crystal, symmetry, method, bulk modulus [GPa]
Ti3Ta2NbW3Al3, Imm2, SevenNet-0 (machine-learned potential), 158
NbWGe₂Si₂, C2/m, PET-MAD-S 1.6 (machine-learned potential), 164